crystal	symmetry	case	method	electron affinity (EA) [eV]	lab value
ZnSiSb2	I-42d	(101) surface, ending in half a plane of Sb over Zn, Sb and Si, from the bulk band edges	HSE06 hybrid DFT	3.35	-
Cd4OS3	Pmn21	(010) surface, ending in Cd2S2 over CdO, from the bulk band edges	HSE06 hybrid DFT	5.06	-
paraelectric Ta2Bi2SrO9 (101)	I4/mmm	top layer a half layer of O, then Bi, from the bulk band edges	r2SCAN meta-GGA	3.55	Ta2Bi2SrO9 (Cmc21): electron affinity 3.4 eV (film, XPS)
LiNO3·3H2O	Cmcm	(001) surface, ending in half a plane of Li over O, from the bulk band edges	HSE06 hybrid DFT	2.48	-
WLiSbO6 (110)	Pbcn	top layer LiO, then O, from the bulk band edges	HSE06 hybrid DFT	4.37	-
TiZrO4 (10-1)	P2/c	top layer O, then ZrTiO2, from the bulk band edges	HSE06 hybrid DFT	3.35	-
BaSi2O4(OH)2·2H2O (100)	P21/c	top layer H (out of OH), then a half layer of O2H2, H, O (out of OH) and O, from the bulk band edges	r2SCAN meta-GGA	0.52	-
Ba9Ge4O (100)	I4/m	top layer Ge, then Ba, from the bulk band edges	r2SCAN meta-GGA	2.40	-
Zn4CdSe4S (010)	Imm2	top layer Zn, then Se, Se, Zn and CdS, from the bulk band edges	r2SCAN meta-GGA	4.23	-
half-Heusler ScPdSb	F-43m	(111) surface, ending in Sc over Pd, from the bulk band edges	HSE06 hybrid DFT	3.02	-
La3NS3 (100)	Pnma	top layer LaS, then S, from the bulk band edges	r2SCAN meta-GGA	3.17	-
Mo3BaO10 (100)	P21/c	top layer 2 O, then O, from the bulk band edges	HSE06 hybrid DFT	4.61	-